formula & symmetry & system & theory & remark & result & experiment \\
\hline
tetragonal intermetallic IrCuIn$_{4}$ & P4/mmm, #123 & - & r2SCAN & - & 300 K lattice-scattering resistivity in the basal plane 9.889 μΩ-cm; phonon resistivity ρ$_{ph}$ parallel to c at room temperature 11.38 μΩ-cm; EPC constant λ 0.424; electron MFP at room temperature 10.50 nm & - \\
tetragonal CuAl$_{3}$P$_{2}$Se$_{2}$ & P$\bar{4}$m2, #115 & (001) plane strained biaxially by +1% & r2SCAN & - & lowest zone-centre optic mode frequency (negative when imaginary) 65.23 cm⁻¹ & - \\
tetragonal Sn$_{3}$Si$_{11}$ (tin silicide) & I$\bar{4}$m2, #119 & - & PBEsol & - & single-crystal elastic constant C33 126.1 GPa; single-crystal elastic constant C44 58.31 GPa; VRH Poisson's ratio 0.250; empirical-model Hv 7.077 GPa; longitudinal wave speed c$_{L}$ in a polycrystal 6.364 km s⁻¹; speed of sound (shear waves, polycrystal) 3.676 km s⁻¹ & - \\
tetragonal BeZnTe$_{2}$ (beryllium zinc telluride) & I$\bar{4}$2d, #122 & - & PBEsol & - & formation enthalpy -0.4 eV per atom & - \\
tetragonal Si$_{3}$Ge$_{2}$Sn & I$\bar{4}$m2, #119 & under 3 GPa & r2SCAN & without LO-TO splitting & ω$_{max}$(Γ) 479 cm⁻¹ & - \\
hexagonal intermetallic CaNi$_{3}$In$_{2}$ & P6/mmm, #191 & - & r2SCAN & - & density of states within about 0.2 eV of the Fermi energy 0.406 states/eV per atom; direction-averaged ω$_{p}$ 4.509 eV; free-carrier plasma energy in the ab plane 2.660 eV; c-axis unscreened plasma energy 6.844 eV; orientationally averaged ρλ figure of merit 16.02 10⁻¹⁶ Ω m²; basal-plane resistivity scaling figure of merit (ρ$_{0λ}$) 34.54 10⁻¹⁶ Ω m² & - \\
tetragonal BeZnSn$_{2}$As$_{4}$ (beryllium zinc tin arsenide) & I$\bar{4}$, #82 & - & PET-OMat-S+D3(BJ) (machine-learned potential) & without LO-TO splitting & ω$_{max}$(Γ) 526 cm⁻¹ & - \\
cubic intermetallic TiOs$_{2}$Sn & Fm$\bar{3}$m, #225 & - & r2SCAN & without LO-TO splitting & ω$_{max}$(Γ) 228 cm⁻¹ & - \\
IrTeS2 & C2/m & - & r2SCAN & - & density of states within about 0.4 eV of the Fermi energy 0.277 states/eV per atom; frequency of the highest optical mode at Γ in the computed cell 382.5 cm⁻¹ & - \\
Mg3Zn3S2Se4 & Cm & on the lattice of Cd3Zn3S2Se4 & r2SCAN & - & ε$_{s}$ 8 & - \\
cubic TiCu$_{3}$S$_{4}$ (titanium copper sulfide) & P$\bar{4}$3m, #215 & - & PBEsol & - & Voigt–Reuss–Hill shear modulus 18.78 GPa; Hill-averaged Young's modulus 48.45 GPa; single-crystal elastic constant C11 85.56 GPa; single-crystal elastic constant C12 14.90 GPa; single-crystal elastic constant C44 11.95 GPa; VRH Poisson's ratio 0.290 & - \\
orthorhombic SiSn & Pmma, #51 & (001) plane strained biaxially by +2.4% & vdW-DF-C09 & - & strain energy per atom 7.446 meV atom⁻¹; average in-plane normal stress (+ tensile, − compressive) 1.910 GPa & - \\
LiHgBr3 & C2/m & +1% biaxial strain in the (001) plane, other dimensions held & r²SCAN+D3(BJ) & - & average nearest-neighbor distance 2.601 angstrom; minimum first-shell coordination distance d$_{min}$ of Li 2.595 angstrom; longest Li bond length in the first coordination shell 2.768 angstrom & - \\
rhombohedral Tl$_{2}$Ga$_{2}$Se$_{3}$Te & R3m, #160 & (0001) plane strained biaxially by +0.8% & HSE06+D3(BJ) & - & calculated minimum direct band gap 0.395 eV; strain energy per atom 0.976 meV atom⁻¹; average in-plane normal stress (+ tensile, − compressive) 0.702 GPa & - \\
monoclinic ZrS$_{2}$Br$_{2}$ & C2/m, #12 & - & HSE06+D3 & - & lattice parameter along the a axis 6.752 angstrom; length of lattice vector b 12.05 angstrom; c-axis length 7.151 angstrom; density ρ 3.850 g/cm³; average nearest-neighbor distance 2.415 angstrom; lattice parameter β (conventional cell) 110.9 degrees & - \\
tetragonal NaLiSc$_{2}$Te$_{4}$ (sodium lithium scandium telluride) & I$\bar{4}$, #82 & - & HSE06 & - & calculated band gap 2.7 eV & - \\
hexagonal BaZnCO$_{3}$F$_{2}$ & P6$_{3}$/m, #176 & - & HSE03 & - & calculated minimum direct band gap 6.880 eV & - \\
rhombohedral GaSb$_{3}$STe$_{5}$ & R3m, #160 & under 2 GPa & r²SCAN+rVV10 & - & lattice parameter along the a axis 4.107 angstrom; c-axis length 57.96 angstrom; density ρ 6.501 g/cm³; average nearest-neighbor distance 2.872 angstrom; minimum first-shell coordination distance d$_{min}$ of Te 2.744 angstrom; longest Te bond length in the first coordination shell 3.155 angstrom & - \\
cubic Ta$_{3}$NbCo$_{4}$Si$_{4}$ (tantalum niobium cobalt silicide) & P$\bar{4}$3m, #215 & - & SevenNet-0 (machine-learned potential) & - & average volume per atom 15 Å^3/atom & - \\
tetragonal MgScNO & P4/mmm, #123 & under 5 GPa & PET-OMAD-S (machine-learned potential) & - & lowest zone-centre optic mode frequency (negative when imaginary) 256.5 cm⁻¹; average κ$_{L}$ at room temperature 29.09 W/(m K); lattice thermal conductivity perpendicular to the c axis at room temperature 30.26 W/(m K); lattice thermal conductivity in the c direction at room temperature 26.74 W/(m K); average lattice thermal conductivity of the isotopically pure crystal at room temperature 30.23 W/(m K) & - \\
tetragonal intermetallic Mn$_{2}$FeZn & P4/mmm, #123 & - & PBEsol & - & density ρ 8.223 g/cm³; average nearest-neighbor distance 2.447 angstrom; lattice parameter along the a axis 2.890 angstrom; c-axis length 5.586 angstrom; average distance from the Mn site to its 13 nearest neighbors 2.612 angstrom & - \\
Co3PtSi4 & R3 & - & HSEsol & - & calculated band gap 0.0 eV & - \\
monoclinic Hf$_{2}$S$_{3}$Se & Pm, #6 & -2.25% (100) biaxial strain, out-of-plane dimension fixed & HSE06+D3 & without LO-TO splitting & ω$_{max}$(Γ) 339 cm⁻¹ & - \\
tetragonal intermetallic TaRuAl & I4mm, #107 & - & PBEsol & - & density of states within about 0.2 eV of the Fermi energy 0.445 states/eV per atom; average v$_{F}$ 3.166 10⁵ m/s; Voigt–Reuss–Hill shear modulus 97.08 GPa; Hill-averaged Young's modulus 251.2 GPa; single-crystal elastic constant C11 347.0 GPa; single-crystal elastic constant C12 118.7 GPa & - \\
tetragonal intermetallic In$_{3}$Zn$_{2}$Sn & P4/mmm, #123 & - & SOGGA & - & density of states within about 0.2 eV of the Fermi energy 0.431 states/eV per atom & - \\
orthorhombic Cd$_{2}$ZnSeTe$_{2}$ & Imm2, #44 & - & optB88-vdW & - & formation enthalpy -0.5 eV per atom & - \\
wurtzite beryllium oxide & P6$_{3}$mc, #186 & +1% strain applied along the [11$\bar{2}$0] axis & HSE06 & - & calculated minimum direct band gap 9.437 eV & unstrained BeO (P63mc): band gap = 10.5 eV \\
MgCuAl4 & C2/m & - & EAM (force field) & - & average volume per atom 17 Å^3/atom & - \\
rhombohedral In$_{3}$PO$_{7}$ & R3m, #160 & - & PBEsol & - & Voigt–Reuss–Hill shear modulus 23.90 GPa; Hill-averaged Young's modulus 66.98 GPa; single-crystal elastic constant C11 118.4 GPa; single-crystal elastic constant C12 91.23 GPa; single-crystal elastic constant C13 119.0 GPa & - \\
C15 NbCr2 & Fd-3m & - & HSEsol & without LO-TO splitting & ω$_{max}$(Γ) 423 cm⁻¹ & - \\
tetragonal intermetallic Pt$_{2}$CuIn & P4/mmm, #123 & - & HSE06 & - & formation enthalpy -0.5 eV per atom & - \\
trigonal Rb$_{2}$AgRhH$_{6}$ (rubidium silver rhodium hydride) & P$\bar{3}$m1, #164 & - & PET-MAD-S 1.6 (machine-learned potential) & - & compression modulus 24 GPa & - \\